DFT results

[DFT-r2SCAN] amorphous Ga2O3 (a-Ga2O3), Ga atom (bonded to 4 O; 2.85 Å from the defect) at an O vacancy holding one H (charge +1; as H on metal; the missing O was bonded to 3 Ga; nearest metals Ga at 1.7 Å, Ga at 1.9 Å, Ga at 2.8 Å, Ga at 2.9 Å and Ga at 3.2 Å) (remark: such values missed their lab check; a learned potential made the glass): nuclear quadrupole coupling constant C_Q of ⁷¹Ga = 35.5 MHz, asymmetry ηQ of the quadrupole coupling tensor = 0.84
[LAK on r2SCAN geometries] amorphous InGaZnO_x (In/Ga/Zn molar ratio 1/4/1), Ga atom (bonded to 4 O; 3.12 Å from the defect) at interstitial H (charge +1; as a hydroxyl; nearest metals Ga at 2.5 Å, Ga at 2.5 Å, Ga at 2.8 Å, Ga at 2.8 Å and In at 3.0 Å) (remark: such values missed their lab check; a learned potential made the glass): nuclear quadrupole coupling constant C_Q of ⁷¹Ga = 5.0 MHz
[DFT-r2SCAN] amorphous In-Ga oxide (In:Ga = 1:5), Ga atom (bonded to 3 O and 1 H; to 4 O without the defect; 1.68 Å from the defect) at an O vacancy holding two H (charge 0; as two H on metals; the missing O was bonded to 3 Ga; nearest metals Ga at 1.9 Å, Ga at 2.0 Å, Ga at 2.1 Å, Ga at 3.7 Å and Ga at 3.9 Å) (remark: such values missed their lab check; a learned potential made the glass): nuclear quadrupole coupling constant C_Q of ⁷¹Ga = -23.5 MHz, asymmetry ηQ of the quadrupole coupling tensor = 0.62